Computed values

gaseous Ni(EtCp)F, name: (ethylcyclopentadienyl)fluoronickel by PBE0-D3(BJ)//ωB97X-D3(BJ) (remark: not checked against measurements; the double hybrid and the other functionals disagree) => vertical first electron affinity 0.85 eV, AEA 1.11 eV, anion vertical detachment energy 1.67 eV